## iPrCpH adsorbed on hydroxylated α-Al2O3(0001), with 15.3 bridging OH per nm², coverage 0.73 per nm², intact
r²SCAN+rVV10 results
total Bader charge summed over the adsorbate atoms, net of nuclear charge: 0.03 e
shift in the local vacuum level above the surface upon adsorption: 0.11 eV

## RuCp(CO) adsorbed on Ru(10-11)
rev-vdW-DF2 results
q_Bader(ads): -0.40 e
work function change upon adsorption at one adsorbate per 0.93 nm²: -0.90 eV
largest harmonic frequency of the adsorbed species: 3160 cm^-1

## SiCH2CHCH2 adsorbed on Si-terminated PtSi(011) (axes b < a < c)
rev-vdW-DF2 results
q_Bader(ads): -0.53 e
work function change upon adsorption at one adsorbate per 1.58 nm²: -0.55 eV
largest harmonic frequency of the adsorbed species: 2988 cm^-1

## distorted cubic TaN(100), bare, with adsorbed SiCl4, coverage 0.65 per nm², intact
r²SCAN+rVV10 results
remark: partly dissociated, with a bond stretched by over 18%; the thin slab distorts; the surface is metastable, as it has a lower form; at best metastable, as a reacted form is lower in r2SCAN+rVV10
total Bader charge summed over the adsorbate atoms, net of nuclear charge: -1.27 e
Φ(with adsorbate) − Φ(without adsorbate): 0.73 eV

## CO adsorbed on fluorinated rutile TiO2(110), with 5.2 terminal F and 5.2 bridging F per nm², coverage 0.87 per nm², intact
r²SCAN+rVV10 results
remark: the surface is metastable, as it has a lower form
total Bader charge summed over the adsorbate atoms, net of nuclear charge: 0.01 e
shift in the local vacuum level above the surface upon adsorption: -0.05 eV

## surface-bound Al(N(CH3)2)Cl on the aluminum/nickel-terminated (110) facet of NiAl
rev-vdW-DF2 results
q_Bader(ads): 0.20 e
work function change upon adsorption at one adsorbate per 0.94 nm²: -0.23 eV
largest harmonic frequency of the adsorbed species: 2979 cm^-1

## SiClF on (010)-oriented NiSi with a mixed Ni/Si terminating layer (crystal axes chosen so that b < a < c)
rev-vdW-DF2 results
q_Bader(ads): -0.26 e
work function change upon adsorption at one adsorbate per 1.16 nm²: 0.17 eV
largest harmonic frequency of the adsorbed species: 838 cm^-1

## CO adsorption on clean P6_3mc ZnO(10-10), coverage 0.75 per nm², intact
r²SCAN+rVV10 results
total Bader charge summed over the adsorbate atoms, net of nuclear charge: 0.03 e
shift in the local vacuum level above the surface upon adsorption: -0.27 eV

## AlH(N(CH3)2)* on Mo(110)
rev-vdW-DF2 results
remark: a bond is so stretched that an adsorbate may be little more than its pieces
q_Bader(ads): -0.21 e
work function change upon adsorption at one adsorbate per 1.12 nm²: -0.76 eV
largest harmonic frequency of the adsorbed species: 2965 cm^-1

## atomic O adsorbed on a free monolayer of h-BN, coverage 0.74 per nm²
r²SCAN+rVV10 results
total Bader charge summed over the adsorbate atoms, net of nuclear charge: -0.85 e
shift in the local vacuum level above the surface upon adsorption: 0.25 eV
magnitude of the net Hirshfeld spin moment on the adsorbate: 0.00 Bohr magnetons

## NH3 adsorbed on amorphous InGaZnO4 with 6.9 OH per nm², coverage 0.86 per nm², intact
r²SCAN+rVV10 results
remark: one small patch, and a learned potential made the glass; the surface is metastable, as it has a lower form
total Bader charge summed over the adsorbate atoms, net of nuclear charge: 0.11 e
shift in the local vacuum level above the surface upon adsorption: -0.51 eV

## NH3/Rh(111) with 1.3 acac nm⁻² preadsorbed, 1.57 nm² cell, acac: acetylacetonate
rev-vdW-DF2 results
q_Bader(ads): 0.21 e
change in surface work function after adsorption: -0.38 eV
largest harmonic frequency of the adsorbed species: 3440 cm^-1